A surface Rh atom (bonded to 9 Rh, and to C of the adsorbate; level with the adsorbate-free surface's top heavy atom; one of 3 alike) beside the adsorbed product of the step Pt(MeCp)Me3 → Pt(MeCp)Me2* + Me* on uncovered (111) face of rhodium (adsorbate coverage of 1.01 per nm²) was studied in r²SCAN ΔSCF on r²SCAN+rVV10 geometries (remark: its lab check passed, but had no case like this; the product may have lower forms), where its core-level Rh 3d5/2 binding energy (from the Fermi level, calibrated to one measured line) equals 307.04 eV, its core-level Rh 3d5/2 binding-energy shift (relative to the substrate's own line) equals -0.18 eV, its initial-state part of the Rh 3d5/2 shift (relative to the substrate's own line) equals -0.28 eV and its final-state (screening) part of the Rh 3d5/2 shift (relative to the substrate's own line) equals 0.10 eV.